Task: estimate the DD-r²SCAN result for a substitutional Al impurity at the Hf site complexed with a substitutional Al impurity at the Hf site in monoclinic hafnium oxide in P2<sub>1</sub>/c (ground-state configuration in each charge state) (remark: not checked against measurements).
Answer: relaxation volume for q = -2, E<sub>F</sub> at the VBM -3.4 Å³, V<sub>rel</sub> (q = -2, E<sub>F</sub> = CBM) -5.9 Å³, change in formation energy per unit tensile biaxial strain in the (001) plane for charge state -2 with the Fermi level at the valence band maximum 260 meV/% and strain derivative of the defect formation energy under uniaxial tension along [100], charge state -2, Fermi level at the VBM -43 meV/%